DFT results

In2NSb [P-4m2] by PET-OMAD-S (machine-learned potential) -> lowest optical phonon at the zone centre (negative if imaginary) 69.91 cm⁻¹
MnAu$_{2}$ [#139] by optB88-vdW -> lowest optical phonon at the zone centre (negative if imaginary) 107.3 cm⁻¹
FeSi-type RuGe, +1.5% biaxial strain in the (001) plane, other dimensions held by MACE-MPA-0+D3(BJ) (machine-learned potential) -> lowest optical phonon at the zone centre (negative if imaginary) 119.0 cm⁻¹
In$_{3}$GaTe$_{3}$Se [#71] by PET-OMAD-S (machine-learned potential) -> lowest optical phonon at the zone centre (negative if imaginary) -71.81 cm⁻¹
CuAu-ordered Ga2AsP [P-4m2] by GGA-PBEsol -> lowest optical phonon at the zone centre (negative if imaginary) 82.70 cm⁻¹
Sc$_{2}$YInN$_{4}$ [#25] by PET-OMat-S+D3(BJ) (machine-learned potential) -> lowest optical phonon at the zone centre (negative if imaginary) 108.1 cm⁻¹
HfPtSi [Pnma], +1.5% biaxial strain in the (001) plane, other dimensions held by PET-OMat-S+D3(BJ) (machine-learned potential) -> lowest optical phonon at the zone centre (negative if imaginary) 77.16 cm⁻¹
zinc tin nitride (ZnSnN$_{2}$) [#160] by PBE+D3(BJ) -> lowest optical phonon at the zone centre (negative if imaginary) 90.17 cm⁻¹